First-principles data

| compound | space group | case | method | remark | result |
|---|---|---|---|---|---|
| F6FeMg | R-3, no. 148 | +0.8% isotropic strain within the (0001) plane | GGA-PBEsol | doubtful: two programs disagree under PBEsol | N(E) within ~0.2 eV of E_F 0.561 states/eV per atom; spin polarization around the Fermi energy 99.36 % |
| MnNb | Pm-3m, no. 221 | - | r²SCAN | - | N(E) within ~0.2 eV of E_F 0.292 states/eV per atom; avg. Fermi velocity v_F 7.137 10⁵ m/s |
| ordered BaGa0.5Al0.5 | R3m, no. 160 | - | optB88-vdW | - | N(E) within ~0.2 eV of E_F 0.601 states/eV per atom |
| AlGa2Ni2 | P-3m1, no. 164 | +0.5% isotropic strain within the (0001) plane | GGA-PBEsol | - | N(E) within ~0.2 eV of E_F 0.271 states/eV per atom; elastic strain energy 0.677 meV atom⁻¹; mean in-plane stress σ_∥ (positive = tensile) 1.532 GPa |
| SrGa2H2 | P-3m1 | - | r²SCAN | - | N(E) within ~0.2 eV of E_F 0.036 states/eV per atom |
| AlB2-type VB2 | P6/mmm | +1.5% uniaxial strain along [0001] | rSCAN | - | N(E) within ~0.2 eV of E_F 0.404 states/eV per atom; avg. Fermi velocity v_F 5.003 10⁵ m/s |
| SbScSr | P4/nmm, no. 129 | - | HSE06 | - | N(E) within ~0.2 eV of E_F 0.550 states/eV per atom |
| CoNiAgIr | Pmm2 | -1% uniaxial strain along [010] | r²SCAN | - | N(E) within ~0.2 eV of E_F 0.893 states/eV per atom; avg. Fermi velocity v_F 2.690 10⁵ m/s; spin polarization around the Fermi energy -53.56 %; largest atomic spin magnetic moment 2.147 μ_B; elastic strain energy 0.999 meV atom⁻¹; axial stress under uniaxial loading (tensile positive) -2.588 GPa |
| HfSn2Te6 | P-3m1, no. 164 | +2% isotropic strain within the (0001) plane | rVV10 | - | N(E) within ~0.2 eV of E_F 0.536 states/eV per atom; elastic strain energy 3.464 meV atom⁻¹; mean in-plane stress σ_∥ (positive = tensile) 0.793 GPa |
| IrNiCu2 | P4mm | - | LDA | - | N(E) within ~0.2 eV of E_F 1.001 states/eV per atom; avg. Fermi velocity v_F 2.901 10⁵ m/s |
| Sc3Sn | P63/mmc, no. 194 | - | HSE06 | - | N(E) within ~0.2 eV of E_F 1.195 states/eV per atom |
| Pd7Cu | Fm-3m | - | OFR2 | doubtful | N(E) within ~0.2 eV of E_F 1.487 states/eV per atom |
| CuGaNb4 | I422, no. 97 | - | r²SCAN | - | N(E) within ~0.2 eV of E_F 0.739 states/eV per atom |
| Sc2Ni2Si | Immm | - | r²SCAN+rVV10 | - | N(E) within ~0.2 eV of E_F 0.723 states/eV per atom |
| Cd5Cu | P4/mmm, no. 123 | using the Au5Cu cell parameters | GGA-PBEsol | - | N(E) within ~0.2 eV of E_F 0.298 states/eV per atom |
| SZr2 | P63/mmc, no. 194 | - | HSE12 | - | N(E) within ~0.2 eV of E_F 0.283 states/eV per atom |
| Se3SnTe3Zr2 | P3m1, no. 156 | using the Zr2TiSe3Te3 cell parameters | HSE06 | - | N(E) within ~0.2 eV of E_F 0.205 states/eV per atom |
| RuPt3 | Pmmm | - | GGA-PBEsol | - | N(E) within ~0.2 eV of E_F 1.304 states/eV per atom; VRH shear modulus G 126.0 GPa; Young's modulus (Voigt–Reuss–Hill average) 332.1 GPa; ν (Hill average) 0.318; polycrystalline longitudinal sound velocity 4.916 km s⁻¹; transverse elastic wave velocity in the polycrystal 2.538 km s⁻¹ |
| AuCuSi2Sr | I-4m2, no. 119 | -1.6% uniaxial strain parallel to [001] | HSE06 | - | N(E) within ~0.2 eV of E_F 0.268 states/eV per atom; elastic strain energy 1.709 meV atom⁻¹; axial stress under uniaxial loading (tensile positive) -1.999 GPa |
| CoFeMoPb | F-43m, no. 216 | - | PBEsol+SOC | - | N(E) within ~0.2 eV of E_F 0.913 states/eV per atom; largest atomic spin magnetic moment 1.434 μ_B; highest atom-resolved orbital moment m_L in absolute value 0.062 μ_B |
| InPdPtSc | F-43m, no. 216 | - | GGA-PBEsol | - | N(E) within ~0.2 eV of E_F 0.469 states/eV per atom; avg. Fermi velocity v_F 6.655 10⁵ m/s; VRH shear modulus G 37.88 GPa; Young's modulus (Voigt–Reuss–Hill average) 104.8 GPa; C11 167.6 GPa; C12 141.1 GPa |
| ZrTiZnGa | I-4m2 | - | MS1 | - | N(E) within ~0.2 eV of E_F 0.753 states/eV per atom; avg. Fermi velocity v_F 3.338 10⁵ m/s |
| Ag2GeLaSi | I4mm, no. 107 | +2.4% isotropic strain within the (001) plane | r²SCAN | - | N(E) within ~0.2 eV of E_F 0.272 states/eV per atom; elastic strain energy 10.41 meV atom⁻¹; mean in-plane stress σ_∥ (positive = tensile) 3.172 GPa |
| black phosphorus | - | shear strain of +3% between the [100] and [001] directions | LDA (VWN) | - | N(E) within ~0.2 eV of E_F 0.046 states/eV per atom |